Computed values

According to r²SCAN0, CsKPdH4 (space group I-4m2, #119) has a calculated largest energy gap near the Fermi level of 4.602 eV and a calculated ε(lowest unoccupied) − ε(highest occupied) of 4.602 eV.
At the r²SCAN level, Ag_Au in AuCu2 (space group I4/mmm, #139) (11.1% Ag substitution) (remark: doubtful) shows a density of electronic states g(E) within roughly 0.4 eV on either side of the Fermi level of 0.258 states/eV per atom.
At the r²SCAN level, Co substituting for Si in Nb5Si3 (space group P63/mcm) (1 in 12) shows a density of electronic states g(E) within roughly 0.4 eV on either side of the Fermi level of 0.658 states/eV per atom.
At the PET-OMat-S (machine-learned potential) level, SrLaAuGe (space group F-43m, #216) shows a polycrystalline longitudinal elastic wave velocity vl of 3.299 km s⁻¹, an aggregate shear-wave velocity VS of 1.792 km s⁻¹ and a Debye temperature ΘD from the average sound velocity of 196.8 K.
At the rVV10 level, Ta3MoVSe10 (space group R3m) shows a density of electronic states g(E) within roughly 0.4 eV on either side of the Fermi level of 0.519 states/eV per atom, a spin polarisation of the electronic states near the Fermi level of -5.75 % and a maximum atom-resolved spin moment of 0.983 μ_B.
According to HSE, ordered Cd0.75Zn0.25Se0.75Te0.25 (space group Cm, #8) has a formation energy per atom of -0.72 eV atom⁻¹.
According to MS-B86bl, a sheet of AsNbO4 (space group P-1) (1 layer) has an electron affinity χ of 3.12 eV.
According to r²SCAN, HfNb2CN2 (space group I4mm, #107) has a length of lattice vector a of 3.151 Å, a c-axis length of 13.65 Å, a mass density of 9.906 g/cm³, a mean nearest-neighbour (NN) spacing of 2.198 Å and a minimum atomic pair distance r_min of 2.165 Å.